Simulation summary

compound; symmetry; theory; remark; hole effective mass (harmonic mean over directions) [m_0]
Sn2GeSi7; Imm2; MS2; doubtful: the gap is so narrow that the bands may be inverted; 0.223
PbSnO3; P4mm; MS2; doubtful; 0.953